BN (Fm-3m) | rev-vdW-DF2 | relative energy vs. the wurtzite polymorph: 1728 meV/atom
ZnO (P42/mnm) | RPBE | relative energy vs. the wurtzite polymorph: 14.71 meV/atom
AlAs | SCAN | relative energy vs. the wurtzite polymorph: -8.23 meV/atom
zincblende AlP (F-43m) | LDA (remark: doubtful: it includes the strain energy of another functional's geometry) | relative energy vs. the wurtzite polymorph: -3.67 meV/atom
CdS (P-6m2) | r2SCAN+D3(BJ) | relative energy vs. the wurtzite polymorph: 274.1 meV/atom
BP (Fmm2) | MACE-MPA-0 (machine-learned potential) (remark: doubtful: it includes the strain energy of another functional's geometry) | relative energy vs. the wurtzite polymorph: 397.4 meV/atom
AlN (P-6m2) | LDA (VWN) (remark: doubtful: it includes the strain energy of another functional's geometry) | relative energy vs. the wurtzite polymorph: 782.2 meV/atom
InN (F-43m) | rSCAN | relative energy vs. the wurtzite polymorph: 13.04 meV/atom
zincblende GaN (F-43m) | PET-OMAD-S (machine-learned potential) | relative energy vs. the wurtzite polymorph: 4.75 meV/atom
6H-ZnS, started as P63mc (form 1) | Stillinger-Weber (force field) | relative energy vs. the wurtzite polymorph: 0.00 meV/atom
GaP | PW91 | relative energy vs. the wurtzite polymorph: -9.79 meV/atom
ZnTe (R3m) | r²SCAN | relative energy vs. the wurtzite polymorph: -4.45 meV/atom
B1 HgTe | LDA (remark: doubtful) | relative energy vs. the wurtzite polymorph: -104.5 meV/atom
nantokite (CuCl), started as R3m | PBEsol+D3 (remark: doubtful: it includes the strain energy of another functional's geometry) | relative energy vs. the wurtzite polymorph: -0.27 meV/atom
WC-type NbN (P-6m2) | GGA-PBE (remark: doubtful: it includes the strain energy of another functional's geometry) | relative energy vs. the wurtzite polymorph: -381.3 meV/atom
WN (Fm-3m) | SevenNet-0 (machine-learned potential) | relative energy vs. the wurtzite polymorph: 391.4 meV/atom
CuI (P3m1) | PBE+D3(BJ) | relative energy vs. the wurtzite polymorph: -18.29 meV/atom